DFT results

With DFT (LDA), we obtain for tetragonal CaPt$_2$ZnSn (P4/nmm, tetragonal) a density of states within about 0.2 eV of the Fermi level of 0.536 states/eV per atom.
Calculations on orthorhombic Sr$_2$HgAsSb (Cmc2$_1$, orthorhombic) with DFT-HSE06 yield a formation energy of -0.97 eV per atom.
With DFT-PBEsol, we obtain for tetragonal CaNi$_2$As$_2$ (P4/nmm, tetragonal) (remark: doubtful) an extinction coefficient at 589 nm of 2.328.
With SevenNet-0 (machine-learned potential), we obtain for tetragonal BaCu$_3$Si (P4/nmm, tetragonal) a shear modulus (Hill average) of 19.31 GPa, a Young's modulus (Hill average) of 51.72 GPa, an elastic constant C11 of 71.73 GPa, an elastic constant C12 of 41.86 GPa, an elastic constant C13 of 43.16 GPa and an elastic constant C33 of 85.58 GPa.
Calculations on tetragonal BeCdSiO$_4$ (I$\bar{4}$, tetragonal) with PBEsol+D3(BJ) yield a hole mass (harmonic mean over directions) of 1.928 m_e.
Calculations on rhombohedral RbCrSe$_2$ (R$\bar{3}$m, rhombohedral) (parallel spin configuration) with DFT-r2SCAN yield a net magnetic moment of 0.75 μB per atom.
Calculations on tetragonal AgAuZnSiTe$_4$ (I$\bar{4}$, tetragonal) with PET-MAD-S 1.6 (machine-learned potential) yield a formation energy of -0.18 eV per atom.
Calculations on PdTaNbTe6 (Cm) with DFT-HSE06 yield a density of states within about 0.2 eV of the Fermi level of 0.204 states/eV per atom.
With DD-r²SCANH, we obtain for C4H6N4O3S2 (P-1) (-1.5% biaxial strain in the (100) plane) a calculated band gap of 6.12 eV.
Calculations on tetragonal Cr$_5$Ir (P4/mmm, tetragonal) ((001) plane strained biaxially by -3%) with DFT-PBEsol yield a volume of 11.4 Å³ per atom.
With HISS, we obtain for trigonal ordered Mg$_{0.5}$Cd$_{0.25}$Zn$_{0.25}$O (P3m1, trigonal) ((0001) plane strained biaxially by -1.2%) a calculated band gap of 3.01 eV.
With DFT-PBEsol, we obtain for orthorhombic Ti$_2$W$_2$Co$_2$NiPt (Cmmm, orthorhombic) ((001) plane strained biaxially by +0.5%) a density of states within about 0.2 eV of the Fermi level of 0.933 states/eV per atom, an energy relative to the unstrained cell of 0.508 meV/atom and a mean in-plane stress, positive in tension of 1.329 GPa.
With rev-vdW-DF2, we obtain for rhombohedral Sc$_2$CI$_2$ (R$\bar{3}$m, rhombohedral) (initial structure: C2/m) a lowest optical phonon at the zone centre (negative if imaginary) of 60.17 cm⁻¹.
Calculations on CuIn6Sb2 (P-62c) with PET-OMAD-S (machine-learned potential) yield a formation energy of 0.07 eV per atom.
With DFT (LDA), we obtain for Ti3SSe3Te2 (P3m1) (on the lattice of Hf3SSe3Te2) a calculated band gap of 0.00 eV.
Calculations on infinite-layer LaNiO$_2$ (at 10 GPa) with HSEsol yield a density of states within about 0.2 eV of the Fermi level of 0.079 states/eV per atom, a spin polarisation near the Fermi level of 73.76 % and a largest spin moment on one atom of 0.958 μB.
Calculations on SnMnO4 (P21/c) with optB88-vdW yield a largest spin moment on one atom of 2.619 μB.
Calculations on K5AgO2Te (P4/mmm) with DFT-PBEsol yield a formation energy of -1.03 eV per atom.
Calculations on orthorhombic Co$_2$O (Pnnm, orthorhombic) with r²SCAN+SOC yield a net magnetic moment of 1.37 μB per atom.
With DFT-HSE06, we obtain for orthorhombic La$_4$PtO$_8$ (Cmmm, orthorhombic) (at 6 GPa) a lattice constant a of 5.417 Å, a lattice constant b of 12.49 Å, a lattice constant c of 5.297 Å, a density of 8.145 g/cm³, a mean distance to the nearest neighbour of 2.118 Å and a shortest distance from O to its first shell of neighbours of 1.948 Å.
Calculations on trigonal RuRh$_2$Al$_3$ (P$\bar{3}$m1, trigonal) with DFT-PBEsol yield a volume of 13.1 Å³ per atom.
With DFT-r2SCAN, we obtain for tetragonal ReNiSn (P4/nmm, tetragonal) a volume of 16.6 Å³ per atom.
With DFT-PBEsol, we obtain for cubic TiVO$_3$ (Pm$\bar{3}$m, cubic) (remark: not the ground state) a density of states within about 0.2 eV of the Fermi level of 0.772 states/eV per atom, a spin polarisation near the Fermi level of 99.29 % and a largest spin moment on one atom of 2.713 μB.
With PET-OMAD-S+D3(BJ) (machine-learned potential), we obtain for SrTlO6I (P312) (-2% uniaxial strain along [1-100]) an energy relative to the unstrained cell of 1.727 meV/atom and a uniaxial stress, positive in tension of -1.764 GPa.
Calculations on monoclinic cesium diuranate (C2/m, monoclinic) with DFT-PBEsol yield a volume of 19.5 Å³ per atom.
With TASK, we obtain for orthorhombic copper aluminum ditelluride (Ama2, orthorhombic) a mean electron effective mass of 0.24 electron masses.
With DD-r²SCANH, we obtain for orthorhombic TlNbF$_8$ (Amm2, orthorhombic) (with the lattice vectors of ScNbF$_8$) a calculated smallest direct gap of 6.769 eV.
With PET-OMAD-S (machine-learned potential), we obtain for orthorhombic Ag$_2$SiS$_2$Se (Imm2, orthorhombic) a bulk modulus of 61 GPa.
Calculations on trigonal Ba$_2$NiPtS$_6$ (P3m1, trigonal) with DFT-r2SCAN (remark: doubtful: it includes the strain energy of another functional's geometry) yield a formation energy of -1.15 eV per atom.
Calculations on tetragonal NpIr$_2$Ge$_2$ (I4/mmm, tetragonal) with DFT (LDA) yield a volume of 16.9 Å³ per atom.
Calculations on trigonal Ta$_3$Ir$_3$Cu$_4$ (P3m1, trigonal) with MACE-MPA-0 (machine-learned potential) yield a lowest optical phonon at the zone centre (negative if imaginary) of 22.10 cm⁻¹.
With PBEsol+DMFT, we obtain for cubic Ti$_8$V$_3$CrIr$_4$ (Pm$\bar{3}$m, cubic) a largest lasting moment of a d shell in the paramagnet of 1.615 μB, a largest instantaneous moment of a d shell of 2.390 μB and a mass enhancement of the quasiparticles of 2.373.